Computed values

Calculations on Zn2MnNbO6 [P1] with r²SCAN+rVV10 yield an average volume per atom of 10.6 Å³/atom.

With hybrid DFT (HSE06), we obtain for Rb2SrSn2S4 [C2/m] an average volume per atom of 31.0 Å³/atom.

Calculations on monoclinic Fe3Pd4Ni2 [C2/m, no. 12] with DFT (r2SCAN) yield an average volume per atom of 13.2 Å³/atom.

Calculations on Y4SiGeS2 [I-4m2] with MACE-MPA-0 (machine-learned potential) yield an average volume per atom of 23.4 Å³/atom.